Computed values

MPB, on r2SCAN with the gap of HSE06 run on CaB2C6 [Fmm2] finished: shortest wavelength with anomalous dispersion in a waveguide = 1527 nm
MPB, on r2SCAN with the gap of HSE06 run on pyrochlore Ca2Nb2O7 finished: shortest wavelength with anomalous dispersion in a waveguide = 694 nm